Computed values

formula, symmetry, system, theory, remark, result
gas-phase dissociation SiH3(tBu) → SiH2(tBu) + H, -, -, ωB97M-V//ωB97X-D3(BJ), not checked against measurements, ΔE_diss(0 K) 3.97 eV
cyclo[CCCH(O)CHCHCH](ads) on Rh(211), -, -, rev-vdW-DF2, this method missed its lab check, "energy of formation from H2O(g), CH4(g) and H2(g) 6.07 eV"
"aqueous conversion of [Se(OH)3]⁺ (trigonal pyramidal, singlet) to [Se(OH)3(H2O)]⁺ (seesaw, singlet)", -, balanced by liquid water, LC-ωPBE-D3(BJ)/SMD//B3LYP-D4 with no outer waters, not checked against measurements, standard Gibbs free energy change at 25 °C 9.0 kJ mol⁻¹
monoclinic ZrO2, "P21/c, no. 14", "O-site Te, on the O site with 3 Zr neighbours at a mean 2.09 Å, net spin 1 μB at charge +1 and 0 μB at charge 0", r2SCAN + one-dimensional multiphonon theory with HSE06 coupling, "it has rearranged away from the named sites; one charge is never the lowest (negative U); from an extrapolated curve; other routes probably dominate; such values missed their lab check badly, and real capture can be far faster", "σn (direct multiphonon, 300 K, q = +1) 9.2e-18 cm²"
YAl3N4, Cm, "W on Y's site, an ordered alloy, in the growth that favours it most, with chemical potentials relative to the elements of 0 eV for W and -2.83 eV for Y", r2SCAN with HSE06 band edges, the host itself is unstable; the chemical potentials are unsure; an unsure finite-size correction; not checked against measurements, energy of formation for net charge +3 with the electron chemical potential at the VBM -6.15 eV
lone Sb ad-atom on Ru(0001), -, -, r2SCAN+rVV10, not checked against measurements, adsorption energy relative to the free atom (negative = bound) -4.711 eV
bare Cu(111), -, "tetrakis(dimethylamido)hafnium adsorbed on a full inhibitor layer of ethanethiol (bound by EtSH → C2H5S* + ½ H2; 6.1 per nm²), 1.48 nm² cell, gas at 10 Pa", transition-state theory on r2SCAN+rVV10, not checked against measurements; with estimated vibrations, "log10 of the fractional coverage of physisorbed or chemisorbed intact molecules in equilibrium with the gas at 250 °C, not counting reactions -11.2"
polar o-ZrO2 co-doped with cation-site La (12.5%) and anion-site F (6.25%), -, "stress-free, one quasi-random Zr28La4O60F4 cell, lowest unconstrained path found for polarization reversal in 32 formula units", HSE06 on r2SCAN+rVV10 geometries, -, calculated bandgap energy (at the transition state) 5.5 eV
"freestanding Hf0.5Zr0.5O2 membrane with (101) faces and 5 cation layers, derived from the tetragonal P42/nmc polymorph", -, "indexed on a 3.6 × 3.6 × 5.2 Å cell, Hf and Zr in alternate planes, with 2 H2O taken up on each face per 45 Å² cell", r2SCAN+rVV10, not checked against measurements; it may have no barrier to the lower form; only metastable, ΔE vs. bulk m-phase (P21/c) and free H2O at 0 K 221.2 meV per cation; energy relative to the most stable structure found for this film 13 meV per cation
perovskite KTaO3, -, "(001) film at 0% biaxial strain, space group Pm-3m, pseudocubic axes a ≤ b", DFT (LDA), the same calculation in PBEsol on the r2SCAN+rVV10 structure missed its lab check, electronic dielectric constant along a 5.48; ε^∞_bb 5.48; optical dielectric constant along the c axis 5.48
clean (100) surface of TiN, -, "tricarbonyl(cycloheptatriene)molybdenum adsorbed on a full inhibitor layer of butanal (bound by butanal → C4H7O* + ½ H2; 5.6 per nm²), less one molecule per cell,, 1.78 nm² cell, gas at 10 Pa", transition-state theory on optB88-vdW//r2SCAN+rVV10, not checked against measurements; with estimated vibrations, "log10 of the fractional coverage of physisorbed or chemisorbed intact molecules in equilibrium with the gas at 250 °C, not counting reactions -6.9"
Hf adatom on a free-standing 1H-TaS2 monolayer with a V_S2 column vacancy (top and bottom S of the same column missing), -, -, rev-vdW-DF2, the same calculation in r2SCAN+rVV10 missed its lab check, "binding energy at the most stable site, relative to the free atom (positive = bound) 7.05 eV; saddle-point energy for permeation relative to the free atom -4.82 eV; energy at the most stable site relative to bulk Hf -0.57 eV; transition-state energy for passing through the sheet, relative to bulk Hf 1.66 eV; energy relative to an adatom on the pristine sheet at its deepest site 0.10 eV; energy of the penetration transition state referenced to the adatom on the pristine sheet 2.33 eV"
Co(PF3)2(ads) → Co(PF3)(ads) + PF3(ads) on mixed-terminated (Al/Co) CoAl(110), -, -, optB88-vdW//rev-vdW-DF2, this method puts whole depositions too far uphill, "surface reaction energy ΔE, each adsorbate in its own cell -0.30 eV"
bare RuAl(110), -, "O atom (in Cl3MoO; bonded to Mo, and to Al of the surface) of reacted MoOCl4 (split into Cl3MoO (on Al and Ru) and Cl (on Al and Ru)), coverage 1.00 per nm²", RPBE ΔSCF on r2SCAN+rVV10 geometries, not checked against measurements; other products may be lower, O 1s binding energy plus the adsorbate-free surface's work function minus the 1s binding energy of O bonded to Mo in gaseous MoOCl4 -4.34 eV
gas-phase dissociative ionization e⁻ + GeH(vinyl) → Ge(vinyl)⁺ + H + 2 e⁻, -, -, ωB97M-V//ωB97X-D3(BJ), not checked against measurements, 0 K thermochemical threshold energy 9.68 eV
GaAs, "F-43m, no. 216", "in uniaxial strain normal to (110), lateral lattice held", DFT (PBEsol), not checked against measurements, "theoretical strength in uniaxial strain, taken at the first true-stress peak 14.3 GPa; engineering tensile strain at peak stress 24 %"
YAG (Al5Y3O12), -, Y-site Mg, DFT (r2SCAN), -, "nearest-neighbour Mg–O distance, charge state +1 2.15 Å; Δr(Mg) from the lattice site, q = +1 0.39 Å; nearest-neighbour Mg–O distance, charge state 0 2.08 Å; Δr(Mg) from the lattice site, q = 0 0.47 Å"
the reaction Ti(CH3CH(CH3)O)2* + H* → Ti(CH3CH(CH3)O)* + CH3CH(CH3)OH* on Si-terminated C49-TiSi2(021) (axes a < c < b), -, -, harmonic transition-state theory on RPBE//rev-vdW-DF2, "only an estimate, as no saddle converged", "log10(k_rev/s⁻¹) at 300 °C, per site at unit coverages 7.9"
clean Si(001)-2×1 capped by two atomic layers of Ge, -, "reaction SiH4(g) → SiH3* + H* (dissociative adsorption) at the two atoms of one dimer (bare Ge and bare Ge), 2.36 nm² cell", transition-state theory on HSE06-D3(BJ)//r2SCAN+rVV10, r2SCAN+rVV10 missed its lab check on barriers, "log₁₀ of the rate of crossing the barrier from the gas, per free site, in s⁻¹, at p = 1 Torr and T = 400 °C 0.9; log₁₀ of the rate of crossing the barrier from the gas, per free site, in s⁻¹, at p = 1 Torr and T = 600 °C 1.5; log₁₀ of the rate of crossing the barrier from the gas, per free site, in s⁻¹, at p = 1 Torr and T = 800 °C 1.9; log₁₀ of the rate of crossing the barrier from the gas, per free site, in s⁻¹, at p = 1 Torr and T = 1000 °C 2.2; common logarithm of the rate constant in s⁻¹ for the adsorbed reactant to cross the barrier at 400 °C 6.9; common logarithm of the rate constant in s⁻¹ for the adsorbed reactant to cross the barrier at 600 °C 8.0"
solid C6H20N4Si (SMILES CN(C)N[Si](C)(C)NN(C)C), -, "molecular crystal, space group P-1, 2 formula units per primitive cell", rev-vdW-DF2, this method missed its lab check on differences between like compounds; melting and decomposition are ignored; a very soft mode may overstate the entropy and pressure; this functional's sublimation energies depend on the pseudopotentials, log10 of the vapor pressure in Pa at -25 °C -0.4; log10 of the vapor pressure in Pa at 25 °C 2.6; log10 of the vapor pressure in Pa at 75 °C 4.8; sublimation point at 1 Torr 288 K
amorphous Si3N4 with 4.3 NH2 and 4.3 NH per nm², -, "reaction benzaldehyde → C7H6O* (in which the surface's Si-N bond parts), 1.16 nm² cell, gas at 10 Pa", transition-state theory on optB88-vdW//r2SCAN+rVV10, r2SCAN+rVV10 missed its lab check on sticking probabilities; its edge-sharing tetrahedra may be unusually reactive; one patch of a glass that a learned potential made; the slab has a lower form, "Arrhenius activation energy for reaction from the adsorbed state (250 °C) 1.23 eV; log10(k/s⁻¹) from the adsorbed state at 250 °C -0.8; base-10 logarithm of the reverse rate coefficient in s⁻¹ at 250 °C -1.8; base-10 logarithm of the per-site forward rate in s⁻¹ at 250 °C, assuming no reverse reaction -6.2"
N_O defect in a-In-Ga-Zn-O with a cation ratio of In:Ga:Zn = 5:1:6, -, "at an O site originally bonded to Ga at 1.84 Å, In at 2.06 Å, In at 2.16 Å, Fermi level at the conduction band minimum, against ½N2 and ½O2", HISS, "a learned potential made the glass; not checked against measurements, and a related check on crystals missed; a single hole may be bound too weakly; one site in one model", defect formation energy E^f[X^q] for q = 0 4.70 eV
F-terminated m-HfO2(-111) (18.3 F nm⁻²), -, "surface Hf atom (bonded to 4 F and 4 O; 2.2 Å below the adsorbate-free surface's top heavy atom) beside intact adsorbed HCOOH, coverage 0.76 per nm²", PBEsol ΔSCF on r2SCAN+rVV10 geometries, "its lab check passed, but had no case like this; the surface is metastable, as it has a lower form; its calibration, in a metal, may not carry over; a bond of the surface opens; less sure for a transition metal in a compound", Hf 4f7/2 XPS binding energy referred to the vacuum level of the surface before adsorption and calibrated to a single measured peak 24.20 eV
Si-N bond-breaking reaction in wet etching of silicon nitride by aqueous F⁻ (cluster model Si(NH2)2F-NHSiH3), -, "2 further explicit waters, etchant at 1 mol/L, associative path", LC-ωPBE-D3(BJ)/SMD//B3LYP-D4, this method missed its lab check; the change with temperature is unreliable; ωB97M-V's Si-N barriers are far below those from measured etch rates, "log10 k (Eyring, per bond, k in s⁻¹, 80 °C, 1 M etchant) -0.2"
gas-phase dissociative ionization e⁻ + MgH(tBu) → Mg(tBu) + H⁺ + 2 e⁻, -, -, CCSD(T)//ωB97X-D3(BJ), not checked against measurements, 0 K thermochemical threshold energy 16.48 eV
Ga-doped tetragonal (P42/nmc) ZrO2 with Ga on 12.5% of cation sites and compensating vacancies on 3.12% of O sites, -, "clamped to the polar phase's (001) plane at -2% biaxial strain, in its own lowest orientation, one quasi-random Zr28Ga4O62 cell", DFT (r2SCAN), "not checked against measurements; the tetragonal cell is distorted, and is tetragonal only on average", shortest edge length of the pseudo-cubic unit cell 4.953 Å; bpc (apc ≤ bpc ≤ cpc) 5.177 Å; longest pseudocubic lattice parameter 5.183 Å
Si-I, -, "N interstitial defect paired with a C interstitial defect, in its lowest form at each charge", hybrid DFT (HSE06), -, lowest principal elastic dipole moment at charge 0 (positive sign: defect expands the lattice) -0.4 eV; middle principal value of the elastic dipole tensor Pij at q = 0 (positive = expands the crystal) 6.5 eV; largest principal value of the elastic dipole tensor in charge state 0 (positive for lattice expansion) 24.6 eV
gas-phase reaction Rh(dmap)3 + H2 → RhH(dmap)2 + Hdmap, -, dmap: 1-dimethylamino-2-propoxo, ωB97M-V//PBE0-D3(BJ), not checked against measurements, enthalpy change of the reaction at 298 K -16.0 kJ mol⁻¹; Gibbs free energy of reaction at 298 K and 1 bar -53 kJ mol⁻¹; Gibbs free energy of reaction at 500 K and 1 bar -76 kJ mol⁻¹; Gibbs free energy of reaction at 700 K and 1 bar -98 kJ mol⁻¹
aq. reaction producing SiF(OH)(SiH3)2 + H2 from SiHF(SiH3)2 + H2O, -, "undissociated molecules at 1 mol/L in pure water, no explicit solvent", DLPNO-CCSD(T)/CBS//B3LYP-D4 plus ωB97M-V/SMD solvation, checked against only a few measurements, G(products) − G(reactants) at 25 °C -73.1 kJ mol⁻¹
gaseous BeI, -, name: beryllium monoiodide, ωB97M-V//ωB97X-D3(BJ), -, Be-centred 2s character of the orbital holding the additional electron in the structurally relaxed anion 72 %; I-centred 5p character of the orbital holding the additional electron in the structurally relaxed anion 16 %; portion of the geometry-optimised anion's extra-electron orbital falling outside the shells occupied in the free atoms 10 %; excess-electron orbital RMS radius (optimised anion) 2.2 Å
S replacing Si at the Σ3 (112)[1-10] symmetrical tilt grain boundary in C1 CoSi2, -, one solute atom per 1.04 nm², DFT (PBEsol), not checked against measurements, "E_seg,min (from a substitutional site in bulk CoSi2, negative if bound) -0.24 eV"
"(10-10)-cut slab of B4 (wurtzite, P63mc) AlN with 6 cationic layers and vacuum on both sides", -, "2×1 cell, with 4 H2O taken up on each face per 31 Å² cell", r2SCAN on r2SCAN+rVV10 geometries, the same calculation in r2SCAN+rVV10 missed its lab check, "surface energy γ (mean of both faces, relative to the crystal and free H2O at 0 K) -2.6 J m⁻²; energy of adsorption on the initially bare film, per H2O (negative when energetically favoured) -2.435 eV"